Calculated properties

The (101̄1) surface plane of scandium trialuminide (R3̄m, rhombohedral) (Sc-terminated, with Al beneath and, on the other side, ScAl-terminated, with Sc beneath) was studied in r²SCAN, where its averaged surface energy E_surf equals 1.36 J/m2 and its azimuthally averaged mean surface stress (tensile > 0) equals 1.4 N/m.
Within r²SCAN, SrMg2O3 (Immm) is found to have an energy above the convex hull of 70 meV/atom, a crystal binding energy relative to isolated atoms of 5.19 eV/atom and a crystallographic density Dx of 4.18 g/cm3.
Within r2SCAN+rVV10 with HSE06 band edges, P on Hg's site in Na4HgP2 (R-3m) (in the growth that favours it most) is found to have a defect formation energy at mid-gap of 0.85 eV.
A vacancy on the P sublattice (V_P) in As1 P3 Si2 Zn2 (C2, monoclinic) (site 2b at 0 0.74 0.5, in the growth that favours it most) was studied in r2SCAN with HSE06 band edges, where its formation energy in the -3 charge state with the Fermi level at the valence band maximum equals 8.08 eV.
The (100) surface plane of Ba1 Ca1 Co1 N2 (C2/m, monoclinic) (N-terminated, with Ba beneath, from the bulk band edges) was studied in r²SCAN (remark: The ionisation energy lies outside the usual range, so it may be wrong), where its VBM depth below vacuum equals 1.64 eV.
Within HSE, the (011) surface of C7H6NNaO3S2 (P212121) (ending in H over O (out of NaCHO2N), CH, O, S (out of CS), half a plane of C2H4, C (out of CS), C2HO, NaCHON (out of NaCHO2N), C and C2H2S, from the bulk band edges) is found to have an electron affinity (EA) of 3.30 eV.
A neutral Sr vacancy in Sr2CoWO6 (P-1) (Sr-rich) was studied in r2SCAN+U, where its formation energy E_f equals 7.51 eV.
Within r²SCAN, a random mixed crystal of Mo₀.₇₅V₂.₂₅Ge (Pm3̄n, cubic) is found to have a mixing energy of -45.1 meV/atom, a mixing enthalpy interaction parameter of -0.321 eV per shared site, a net spin moment ms of 0.00 Bohr magnetons per atom, a crystallographic density Dx of 7.86 g/cm3 and a volume in excess of the Vegard's law prediction of 0.0 %.
The (001) surface plane of double perovskite LiLa₂ReO₆ (La₂O₂-terminated, with 2 O beneath, from the bulk band edges) was studied in HSE, where its electron affinity (EA) equals 1.54 eV.
O-site Cl (Cl_O) in F2 O3 Te2 (P1̄, triclinic) (site 2i at 0.01 0.87 0.7, in the growth that favours it most) was studied in r2SCAN+rVV10 with HSE06 band edges (remark: further charges may be stable), where its formation energy in the +1 charge state with the Fermi level at the valence band maximum equals -1.16 eV.
Within HSE, the (01-18) surface of Sb2TeSe2 (R-3m) (ending in Se over Sb, from the bulk band edges) is found to have a VBM depth below vacuum of 4.89 eV.
Within r2SCAN with HSE06 band edges, Pm on Li's site in LiTiF5 (C2/c) (in the growth that favours it most) (remark: further charges may be stable) is found to have a formation energy in the +2 charge state with the Fermi level at the valence band maximum of -8.99 eV and a formation energy in the +1 charge state with the Fermi level at the valence band maximum of -3.88 eV.
The (100) surface of Mg30CdZnO32 (P4/mmm) (ending in Mg6CdZnO8 over Mg8O8, from the bulk band edges) was studied in HSE, where its electron affinity (EA) equals 0.04 eV.
Within r2SCAN with HSE06 band edges, Al-site Ni (Ni_Al) in Al4 B6 O15 (R3, rhombohedral) (site 3a at 0 0 0) is found to have a zero-phonon line energy E_ZPL for capture of an electron by the defect with charge 0 of 5.27 eV, a relaxation energy E_rel (electron capture, initial charge 0) of 1.16 eV, a mean phonon energy ħω for electron capture at q = 0 of 106 meV, a Huang–Rhys factor (lower bound) for electron capture in the 0 charge state of 10.9, a classical ΔEb for nonradiative electron capture at charge 0 of 3.62 eV and a photoluminescence peak energy for radiative recombination of a conduction-band electron with the defect in charge state 0 of 4.11 eV.
C on O's site next to F on O's site in monoclinic ZrO2 (P21/c) was studied in r²SCAN, where its minimum computed energy of the pair at 3.6 Å relative to the pair at its shortest separation (total charge -1) equals 0.23 eV, its minimum computed energy of the pair at 4.04 Å relative to the pair at its shortest separation (total charge -1) equals 0.13 eV, its minimum computed energy of the pair at 4.05 Å relative to the pair at its shortest separation (total charge -1) equals 0.22 eV, its minimum computed energy of the pair at 4.2 Å relative to the pair at its shortest separation (total charge -1) equals 0.19 eV, its minimum computed energy of the pair at 4.3 Å relative to the pair at its shortest separation (total charge -1) equals 0.03 eV and its minimum computed energy of the pair at 4.64 Å relative to the pair at its shortest separation (total charge -1) equals 0.30 eV.
Within r2SCAN with HSE06 band edges, Li at an interstitial site (Liᵢ) in α-boron (in the growth that favours it most) (remark: further charges may be stable) is found to have a formation energy in the +1 charge state with the Fermi level at the valence band maximum of 0.41 eV.